DFT results

Compound & Symmetry & Case & Functional & Remark & Result \\
\hline
alpha-PbO2-type germania & - & Li$_\text{Ge}$ center, 1 in 8 & r2SCAN meta-GGA & - & total spin magnetic moment of the cell 3 Bohr magnetons; highest spin magnetic moment among all atomic sites 0.571 Bohr magnetons \\
ZrGeSiN₄ & I2₁2₁2₁, #24 & aluminum incorporated on the germanium sublattice (Al_{Ge}), 1 in 4 & DFT (PBEsol) & doubtful: the moment doesn't fit the electron count, so bands are partly filled on this k-mesh & total spin magnetic moment of the cell 0.740 Bohr magnetons; highest spin magnetic moment among all atomic sites 0.081 Bohr magnetons \\
iodine & P2/c & neutral H$_\text{i}$ center, 32-atom cell & HSE06+D3(BJ) & - & total spin magnetic moment of the cell 1 Bohr magnetons; highest spin magnetic moment among all atomic sites 0.254 Bohr magnetons \\
molybdenum triiodide & Pmmn & neutral Mo$_\text{I}$ center (site 2 of 4), 32-atom cell & rVV10 & doubtful & total spin magnetic moment of the cell 1 Bohr magnetons; highest spin magnetic moment among all atomic sites 1.845 Bohr magnetons \\
CsClF6 & R-3m & Se substituting for Cl, 1 in 4 & DFT (PBEsol) & - & total spin magnetic moment of the cell 1 Bohr magnetons; highest spin magnetic moment among all atomic sites 0.160 Bohr magnetons \\
KSO$_4$ & P$\bar{1}$ & neutral V$_\text{K}$ center, 24-atom cell & r2SCAN meta-GGA & - & total spin magnetic moment of the cell 1 Bohr magnetons; highest spin magnetic moment among all atomic sites 0.357 Bohr magnetons \\
VNbO4 & Pmma & neutral O vacancy (next to 2 Nb and 1 V), 24-atom cell & HISS & - & total spin magnetic moment of the cell 4 Bohr magnetons; highest spin magnetic moment among all atomic sites 1.474 Bohr magnetons \\
Cd3ZnS2Te2 & Pmm2 & neutral Cd vacancy (next to 4 Te), 32-atom cell & DFT-LDA & doubtful & total spin magnetic moment of the cell 0.000 Bohr magnetons \\
Cs$_3$Ag$_2$Cl$_3$Br$_2$ & Fmmm & Se$_\text{Cl}$ center (next to 6 Cs), 1 in 9 & r2SCAN meta-GGA & - & total spin magnetic moment of the cell 1 Bohr magnetons \\
K2NaI3 & Immm & neutral K vacancy, 30-atom cell & TM & doubtful: the moment doesn't fit the electron count, so bands are partly filled on this k-mesh & total spin magnetic moment of the cell 0.858 Bohr magnetons; highest spin magnetic moment among all atomic sites 0.104 Bohr magnetons \\
Sn$_3$S$_2$Se$_4$ & P$\bar{3}$m1 & P$_\text{S}$ center, 12.5% P & rev-vdW-DF2 & doubtful: the moment doesn't fit the electron count, so bands are partly filled on this k-mesh & total spin magnetic moment of the cell 0.779 Bohr magnetons; highest spin magnetic moment among all atomic sites 0.132 Bohr magnetons \\
Zn7Se5Te2 & R3m & neutral Zn vacancy (site 7 of 7), 42-atom cell & r2SCAN meta-GGA & doubtful & total spin magnetic moment of the cell 0.500 Bohr magnetons; highest spin magnetic moment among all atomic sites 0.076 Bohr magnetons \\
NaPbIrH$_6$ & F$\bar{4}$3m & Ni$_\text{Ir}$ center, 1 in 4 & LDA+SOC & doubtful & total spin magnetic moment of the cell 0.041 Bohr magnetons; highest spin magnetic moment among all atomic sites 0.008 Bohr magnetons \\
wurtzite-derived Mg$_2$PN$_3$ & - & Ga$_\text{P}$ center, 1 in 6 & PBEsol+SOC & doubtful: the moment doesn't fit the electron count, so bands are partly filled on this k-mesh & total spin magnetic moment of the cell 1.646 Bohr magnetons; highest spin magnetic moment among all atomic sites 0.235 Bohr magnetons; maximum absolute m$_{orb}$ over all atomic sites 0.001 Bohr magnetons \\
YSc$_3$Al$_4$N$_8$ & Cm & neutral V$_\text{Al}$ center (site 4 of 4), 48-atom cell & optPBE-vdW & doubtful & total spin magnetic moment of the cell 0.241 Bohr magnetons; highest spin magnetic moment among all atomic sites 0.105 Bohr magnetons \\
NaHgF$_3$ & R3c & neutral Na$_\text{Hg}$ center, 40-atom cell & DFT-LDA & - & total spin magnetic moment of the cell 0.999 Bohr magnetons; highest spin magnetic moment among all atomic sites 0.063 Bohr magnetons \\
Y$_3$TaO$_7$ & Cmcm & Sr$_\text{Y}$ center (8-fold site), 1 in 12 & r²SCAN+D3(BJ)-ATM & doubtful: the cell's symmetry or starting geometry may have kept it from a lower structure & total spin magnetic moment of the cell 0.339 Bohr magnetons; highest spin magnetic moment among all atomic sites 0.158 Bohr magnetons \\
RuPdGa2 & Fm-3m & Co substituting for Ru, 1 in 8 & r2SCAN meta-GGA & doubtful & total spin magnetic moment of the cell 1.29 Bohr magnetons \\
CsCaAt$_3$ & P6$_3$/mmc & Ba$_\text{Cs}$ center, 1 in 6 & HSE06 hybrid DFT & doubtful & total spin magnetic moment of the cell 1 Bohr magnetons \\
RaCuB$_2$O$_5$ & C2 & neutral V$_\text{B}$ center, 27-atom cell & r²SCAN+rVV10 & - & total spin magnetic moment of the cell 4 Bohr magnetons; highest spin magnetic moment among all atomic sites 0.808 Bohr magnetons \\
CaTi2O4-type magnesium aluminum oxide & - & Re$_\text{Mg}$ center, 1 in 6 & DFT (PBEsol) & - & total spin magnetic moment of the cell 1 Bohr magnetons; highest spin magnetic moment among all atomic sites 0.582 Bohr magnetons \\
CaGaAlS$_4$ & C2/c & Sn$_\text{Ga}$ center, 1 in 6 & DFT-LDA & doubtful: the moment doesn't fit the electron count, so bands are partly filled on this k-mesh & total spin magnetic moment of the cell 0.828 Bohr magnetons; highest spin magnetic moment among all atomic sites 0.215 Bohr magnetons \\
lithium manganese(III) oxide & Fddd & Cd$_\text{Li}$ center, 1 in 8 & r²SCAN+rVV10 & - & total spin magnetic moment of the cell 1 Bohr magnetons; highest spin magnetic moment among all atomic sites 4.242 Bohr magnetons \\
SrMnTeO$_6$ & P312 & neutral H$_\text{i}$ center, 27-atom cell & r2SCAN meta-GGA & - & total spin magnetic moment of the cell 8 Bohr magnetons; highest spin magnetic moment among all atomic sites 2.474 Bohr magnetons \\
CaCuW$_2$O$_8$ & P$\bar{1}$ & neutral Cu$_\text{W}$ center, 36-atom cell & SOGGA & doubtful: the moment doesn't fit the electron count, so bands are partly filled on this k-mesh & total spin magnetic moment of the cell 1.572 Bohr magnetons; highest spin magnetic moment among all atomic sites 0.619 Bohr magnetons \\
L21 ZrFe$_2$Si & - & neutral V$_\text{Zr}$ center, 32-atom cell & DFT (PBEsol) & doubtful: the moment doesn't fit the electron count, so bands are partly filled on this k-mesh & total spin magnetic moment of the cell 3.574 Bohr magnetons; highest spin magnetic moment among all atomic sites 0.592 Bohr magnetons \\
KHg2AlS4 & I222 & neutral Hg-on-Al antisite, 32-atom cell & DFT (PBEsol) & doubtful: the moment doesn't fit the electron count, so bands are partly filled on this k-mesh & total spin magnetic moment of the cell 0.580 Bohr magnetons; highest spin magnetic moment among all atomic sites 0.075 Bohr magnetons \\
CaTi2O4-type magnesium chromite & - & neutral V$_\text{O}$ center (next to 3 Cr and 2 Mg), 42-atom cell & DFT-LDA & not the ground state & total spin magnetic moment of the cell 35.97 Bohr magnetons; highest spin magnetic moment among all atomic sites 3.005 Bohr magnetons \\
CdZn$_7$O$_8$ & P3m1 & neutral V$_\text{Zn}$ center (site 6 of 7), 64-atom cell & r²SCAN+D4 & doubtful: the moment doesn't fit the electron count, so bands are partly filled on this k-mesh & total spin magnetic moment of the cell 1.687 Bohr magnetons; highest spin magnetic moment among all atomic sites 0.348 Bohr magnetons \\
MgAl2GeN4 & Pm & neutral Mg-on-Ge antisite, 32-atom cell & DFT (PBEsol) & - & total spin magnetic moment of the cell 2 Bohr magnetons; highest spin magnetic moment among all atomic sites 0.635 Bohr magnetons \\
Sr$_2$RuAlO$_6$ & Fm$\bar{3}$m & La$_\text{Sr}$ center, 1 in 8 & WC & not the ground state & total spin magnetic moment of the cell 10.98 Bohr magnetons; highest spin magnetic moment among all atomic sites 1.653 Bohr magnetons \\
Li$_2$BF$_5$ & Fddd & Si$_\text{B}$ center, 1 in 4 & r2SCAN meta-GGA & - & total spin magnetic moment of the cell 1 Bohr magnetons; highest spin magnetic moment among all atomic sites 0.293 Bohr magnetons \\